DFT results

Within HSE06 + Boltzmann transport with a constant mean free path, SnAgLi2 (space group F-43m) (r2SCAN structure) (remark: not checked against measurements) is found to have a transverse orbital magnetoresistance Δρ/ρ (averaged over three axes, with field times mean free path at 100 T nm) of 0.63 %, a transverse orbital magnetoresistance Δρ/ρ (averaged over three axes, with field times mean free path at 1000 T nm) of 22 %, a longitudinal orbital magnetoresistance Δρ/ρ (averaged over three axes, with field times mean free path at 100 T nm) of 0.56 % and a longitudinal orbital magnetoresistance Δρ/ρ (averaged over three axes, with field times mean free path at 1000 T nm) of 17 %.